DFT results

Task: estimate the B2GP-PLYP-D3(BJ)//ωB97X-D3(BJ) result for the Ru(PF₃)₄ + H⁺ + 2e⁻ channel in the electron ionization of gas-phase RuH(PF₃)₄ (remark: not checked against measurements).
Answer: 0 K thermochemical threshold energy 16.16 eV

Q: What does harmonic transition-state theory on optB88-vdW//rev-vdW-DF2 give for the reaction HF* → F* + H* on Ni/Si-terminated NiSi(010) (axes b < a < c) (remark: the same calculation in rev-vdW-DF2 missed its lab check on barriers; the saddle is mainly another motion than the bond's breaking)?
A: The log10 of the forward rate coefficient in s⁻¹ at 200 °C is 11.0, the log10 of the forward rate coefficient in s⁻¹ at 300 °C is 11.1, the log10 of the forward rate coefficient in s⁻¹ at 400 °C is 11.2, the log₁₀(k_−1/s⁻¹), reverse step, per site with θ = 1 for each reacting adsorbate, T = 300 °C is -3.9 and the log10 of the reaction probability per incident gas molecule at 300 °C is -0.9.

Q: What does optB88-vdW//rev-vdW-DF2 give for cyclo[C(C(C)(CH₃))CCHC(CH₃)(O)CHCH]/Ru(101̄1) adsorption system (remark: the same calculation in rev-vdW-DF2 missed its lab check)?
A: The formation energy taking CH₄(g), H₂O(g) and H₂(g) as reference states is 7.87 eV.

Q: What does harmonic transition-state theory on RPBE//rev-vdW-DF2 give for Ta(CH₃)₂(NH)Cl₂(a) + H(a) → Ta(CH₃)(NH)Cl₂(a) + CH₄(a) on an ε-TaN(101̄1) slab terminated by N atoms (remark: a lower path, on which other bonds change too, may exist; a reactant or product has no intact minimum)?
A: The log₁₀(k_−1/s⁻¹), reverse step, per site with θ = 1 for each reacting adsorbate, T = 300 °C is -11.6.

Q: What does HSE06 ΔSCF on r²SCAN+rVV10 geometries give for a C atom (in C2H6GaO; bonded to 2 H, C and Ga) of the adsorbed product of the step O-GaEt2* + H2O → O-GaEt(OH)* + C2H6 (earlier: GaEt3 binds at O-H and loses Et as C2H6) on α-cristobalite SiO₂(101) surface with 4.9 single silanol groups per nm² (surface coverage 0.61 nm⁻²) (remark: its lab check passed, but had no case like this; the product may have lower forms)?
A: The C 1s XPS peak position on a binding-energy scale zeroed at the adsorbate-free surface's vacuum level and calibrated with one measured line is 290.02 eV.

Task: estimate the r²SCAN + T-matrix and Boltzmann transport result for Cu at the B position in BN (F4̄3m) (charge state -2, free-carrier scattering neglected, defect concentration 1 × 10²⁰ cm⁻³) (remark: this method missed its lab check on dopants that give free carriers; the defect's scattering is probably a little low).
Answer: thermal conductivity (lattice part, 200 K) 509 W/(m K), thermal conductivity (lattice part, 400 K) 289 W/(m K) and thermal conductivity (lattice part, 600 K) 241 W/(m K)

Q: What does optB88-vdW//rev-vdW-DF2 give for the reaction Ni(CH2CHCH)(Cp)* → Ni(Cp)* + CH2CHCH* on Al/Ni-terminated NiAl(110) (remark: this method puts whole depositions too far uphill)?
A: The reaction energy for separately adsorbed reactants and products is -0.33 eV.

Task: estimate the r²SCAN+rVV10 result for the reaction GaCl3(g) → GaCl2* + Cl* (dissociative adsorption) at two bonded surface atoms (bare Ge and bare Ge) on otherwise H-passivated Ge(110) surface (1.36 nm² supercell) (remark: not checked against measurements).
Answer: E(product) − E(separated reactants) -2.06 eV

Task: estimate the transition-state theory on rev-vdW-DF2//r²SCAN+rVV10 result for bis(ethylcyclopentadienyl)ruthenium adsorbed on a full inhibitor layer of hexafluoroacetylacetone (enol) (bound by Hhfac → C5HO2F6* + ½ H2; 2.7 per nm²), less one molecule per cell, on bare Cu(111) (1.48 nm² cell, gas at 10 Pa) (remark: not checked against measurements; the inhibitors move aside, over an unknown barrier; with estimated vibrations).
Answer: log10(equilibrium coverage) of the molecularly adsorbed species at 250 °C, as a fraction of sites and with reactions neglected -4.7

Task: estimate the r²SCAN+rVV10 result for the reaction PH3 → PH2* + H* (with the H going to the surface's N or O, opening one of the surface's Si-N bonds) on a-Si₂N₂O with NH₂, OH and NH surface densities of 1.7, 3.4 and 3.4 nm⁻² (surface cell area 1.18 nm²) (remark: its edge-sharing tetrahedra may be unusually reactive; one patch of a glass that a learned potential made; the slab has a lower form).
Answer: H-N distance of the bond formed in the reaction, in the product geometry 1.01 Å and P-Si distance of the bond formed in the reaction, in the product geometry 2.26 Å

Task: estimate the HSE06 on r²SCAN geometries result for the 12 Zn atoms in amorphous In-Zn oxide (In:Zn = 5:1) (defect-free, quenched sample 1) (remark: such values missed their lab check; a learned potential made the glass).
Answer: ⁶⁷Zn C_Q magnitude averaged over all sites 22.0 MHz, mean abs(C_Q) of ⁶⁷Zn (8 sites, Zn–O CN = 4) 22.5 MHz and mean abs(C_Q) of ⁶⁷Zn (4 sites, Zn–O CN = 5) 21.1 MHz

Q: What does r²SCAN+rVV10 give for a top Al atom (originally bonded to 2 O and 2 F) carrying 3 H (the surface has 3 F fewer) on a-Al₂O₃ with an areal fluorine density of 7.2×10¹⁴ cm⁻² (1.11 nm² supercell) (remark: a state may be metastable; one patch of a glass that a learned potential made; the surface is metastable, as it has a lower form)?
A: The QTAIM charge of the Al atom is 2.44 e, the total ligand charge from Bader analysis is -2.35 e, the Δz(Al), outward positive is -0.06 Å, the shortest Al–surface bond length is 1.80 Å and the number of surface atoms still bonded to the Al atom is 2.

Q: What does B2GP-PLYP-D3(BJ)//ωB97X-D3(BJ) give for the electron-attachment-induced cleavage of vapor-phase CH₂Cl into neutral CHCl and the atomic hydrogen anion (remark: not checked against measurements; a ground state's spin is unsure)?
A: The 0 K thermochemical threshold energy is 3.88 eV.

Task: estimate the TASK on r²SCAN geometries result for the F-43m GaAs host with zinc incorporated at 3.12% of the gallium lattice positions (6.9×10²⁰ cm⁻³) (periodic dopants in charge state q = 0, undoped lattice parameters from r2SCAN, w/o SOC) (remark: not checked against measurements).
Answer: E_F depth below E_V (undoped host in the RBA, same hole density p) 0.236 eV and g(E_F) of the undoped host in the rigid-band model at equal hole concentration 4.6e+21 per eV per cm³

Q: What does transition-state theory on optB88-vdW//r²SCAN+rVV10 give for HfCl4 adsorbed on a full inhibitor layer of ethanol (bound by EtOH + OH* → C2H5O* + H2O; 4.5 per nm²), less one molecule per cell, on hydroxylated m-ZrO₂(1̄11) slab carrying 4.5 bridging OH per nm² (surface cell area 1.33 nm²) (remark: not checked against measurements; with estimated vibrations)?
A: The Arrhenius parameter E_a of molecular desorption at 250 °C is 2.51 eV, the base-10 logarithm of the rate constant for desorption of the intact molecule in s⁻¹ at 150 °C is -12.6, the base-10 logarithm of the rate constant for desorption of the intact molecule in s⁻¹ at 250 °C is -6.9 and the base-10 logarithm of the rate constant for desorption of the intact molecule in s⁻¹ at 350 °C is -3.0.

Task: estimate the PBEsol + Boltzmann transport with a constant relaxation time result for Zr₅Sb₃S (P6₃/mcm) (r2SCAN-relaxed structure) (remark: the same calculation in r2SCAN missed its lab check on Hall coefficients for a constant mean free path; a component's sign depends on the scattering that is assumed; so anisotropic that a polycrystal's value can lie far from the mean).
Answer: ordinary low-field Hall coefficient R_H for B ∥ a at 295 K (negative for electrons) -0.676 ×10⁻¹⁰ m³/C, 295 K low-field ordinary Hall coefficient (B along c, electrons negative, holes positive) 0.595 ×10⁻¹⁰ m³/C and orientationally averaged weak-field ordinary Hall coefficient at 295 K -0.252 ×10⁻¹⁰ m³/C